Task: estimate the optB88-vdW//r2SCAN+rVV10 result for the reaction C6H13S* + H2O → HexSH + OH* at a full inhibitor layer of hexanethiol (bound by HexSH → C6H13S* + ½ H2; 5.7 per nm²) on bare Ru(0001) (1.57 nm² cell) (remark: r2SCAN+rVV10 missed its lab check on layers' densities and losses; a higher saddle may lie on the way).
Answer: transition-state energy relative to the adsorbed state 1.27 eV and transition-state level, with the zero of energy at the separated reactants 1.01 eV

Task: estimate the r2SCAN+rVV10//rev-vdW-DF2 result for CH3N adsorbed on Si-terminated PtSi(011) (axes b < a < c) (remark: the same calculation in rev-vdW-DF2 missed its lab check; the surface itself rearranges).
Answer: reaction energy to form it from the gases CH4, NH3 and H2 1.05 eV

Task: estimate the r2SCAN result for a S-on-O substitution complexed with an O vacancy defect (SO–VO) in monoclinic HfO2 (charge 0, on the O site with 3 Hf at 2.04 to 2.14 Å, atom: S with 5 Hf at 2.36 to 3.21 Å and 7 O at 2.68 to 2.96 Å, part of the defect).
Answer: QTAIM atomic charge of S in the ground state -1.18 e

Task: estimate the r2SCAN-D4//PBE0-D3(BJ) result for the gas-phase reaction Si5H12 + H2O → Si(SiH3)3(OH) + SiH4 (remark: not checked against measurements; the barrier from the reactants' complex may be much higher).
Answer: enthalpy of activation, ΔH‡, at T = 298 K for a single step, with separated reactants as the zero of enthalpy 164.5 kJ/mol

Q: What does LAK on r2SCAN geometries give for an O atom (bonded to 2 In and 1 Zn at 1.93 to 2.05 Å) in amorphous phase of InGaZnO4 (270 K/ps quench) (non-defective cell, melt-quench realization 8) (remark: such values missed their lab check; a learned potential made the glass)?
A: The C_Q(¹⁷O) is 4.01 MHz.

Task: estimate the r2SCAN+rVV10 result for substitutional defect Ru_W in an unsupported 2H-WS2 sheet one monolayer thick (remark: such values missed their lab check).
Answer: (2+/1+) CTL above the VBM -0.23 eV, (2+/1+) CTL below the CBM 2.21 eV, (+2/+1) charge transition level relative to the vacuum level -6.18 eV, (1+/0) CTL above the VBM 0.71 eV, (1+/0) CTL below the CBM 1.27 eV and (+1/0) charge transition level relative to the vacuum level -5.24 eV

Task: estimate the ωB97M-V/SMD//B3LYP-D4 with no outer waters result for [ZnCl3(H2O)]⁻(aq) (tetrahedral coordination, spin singlet).
Answer: highest occupied molecular orbital (HOMO) energy -9.898 eV, E(LUMO) (may correspond to a diffuse state) 0.844 eV, solvation energy ΔE_solv in implicit solvent -248.6 kJ/mol and dipole moment (origin at the center of mass) 7.91 D

Q: What does HSE06 on r2SCAN geometries give for an In atom (with a share of the trapped electrons; neighbours O at 2.15, 2.26, 2.29, 2.38 and 2.65 Å; nearest metal In at 3.04 Å; 4.92 Å from the defect) at an O vacancy holding one H (charge -1; as H on metal; the missing O was bonded to 3 In and 1 Zn; nearest metals In at 1.7 Å, Zn at 2.1 Å, In at 2.5 Å, In at 2.6 Å and In at 3.4 Å) in amorphous indium gallium zinc oxide with an atomic ratio of In:Ga:Zn = 5:1:3 (remark: such values missed their lab check, which had only other elements; a learned potential made the glass; it may ionize in a larger cell; metals trap two of the electrons, and in HSE06 such forms are almost never as stable as charge +1)?
A: The nuclear quadrupole interaction constant C_Q(¹¹⁵In) is -215 MHz and the quadrupole asymmetry parameter η is 0.80.